LiSrBO3 [P21/c], K substituting for Sr, 1 in 4 by PBEsol+D3(BJ) → total spin moment per cell 0.992 μB, largest single-site spin moment (m$_{max}$) 0.161 μB
UOTe (uranium oxytelluride) [P4/nmm], neutral U vacancy defect, 24-atom simulation cell by DFT-HSE06 → total spin moment per cell 11.56 μB, largest single-site spin moment (m$_{max}$) 1.655 μB
CrGaSe3 [Cc], Pb substituting for Cr, 1 in 6 by r2SCAN+rVV10 → total spin moment per cell 14 μB, largest single-site spin moment (m$_{max}$) 3.065 μB
Rb$_2$CaThSe$_4$ [P2/m], neutral native Th interstitial, 32-atom simulation cell by DFT-r2SCAN (remark: doubtful: the moment doesn't fit the electron count, so bands are partly filled on this k-mesh) → total spin moment per cell 1.891 μB, largest single-site spin moment (m$_{max}$) 0.247 μB
W2Mo2SSe7 [P3m1], neutral Mo vacancy (next to 6 Se), 36-atom cell by r2SCAN+D3(BJ) (remark: doubtful: the moment doesn't fit the electron count, so bands are partly filled on this k-mesh) → total spin moment per cell 0.750 μB, largest single-site spin moment (m$_{max}$) 0.133 μB
rutile (titania), Ir atom occupying a Ti lattice site, on 1 of 8 sublattice sites by Hartree-Fock (remark: doubtful: the cell isn't fully relaxed) → total spin moment per cell 1 μB, largest single-site spin moment (m$_{max}$) 0.742 μB
wurtzite-derived Mg$_2$PN$_3$, Cd atom occupying a P lattice site, 12.5% Cd substitution by DFT-PBEsol → total spin moment per cell 3 μB, largest single-site spin moment (m$_{max}$) 0.591 μB
MoCuAl$_2$ [P4/mmm], neutral Cu vacancy defect, 32-atom simulation cell by DFT-r2SCAN (remark: doubtful) → total spin moment per cell 4.43 μB
Ti$_3$Si$_5$C$_8$ [Pm], neutral C vacancy defect (site 6 of 8), 32-atom simulation cell by DFT-r2SCAN (remark: doubtful: the moment doesn't fit the electron count, so bands are partly filled on this k-mesh) → total spin moment per cell 1.25 μB, largest single-site spin moment (m$_{max}$) 0.209 μB
Cs$_4$HCl$_2$Br [P2/m], neutral Cs vacancy defect (next to 2 Br, 3 Cl and 1 H), 32-atom simulation cell by DFT-PBEsol → total spin moment per cell 1 μB, largest single-site spin moment (m$_{max}$) 0.309 μB
LaY3Sc4O12 [Pm], Ti substituting for Sc (site 1 of 2), 1 in 8 by DFT-r2SCAN → total spin moment per cell 1 μB, largest single-site spin moment (m$_{max}$) 0.694 μB
NaYP2S6 [P-1], neutral P vacancy (site 1 of 2), 40-atom cell by DFT (LDA) → total spin moment per cell 1 μB, largest single-site spin moment (m$_{max}$) 0.308 μB